Simulation summary

When CdMg6S7 (R3m) is calculated with r2SCAN, the static dielectric constant κ is 7.

We ran PBEsol on SrZrO3 (Pnma) (+4.5% shear strain between [010] and [100]) and found that its static dielectric constant κ is 38. Experiment gives unstrained SrZrO3 (Pnma) a static permittivity of 30 (ceramic, at 7 GHz).

We ran r2SCAN+D3(BJ)-ATM on Li2BeSiTe4 (I-4) and found that its static dielectric constant κ is 8.

When RbSr2O6I (R-3) is calculated with r2SCAN, the static dielectric constant κ is 9.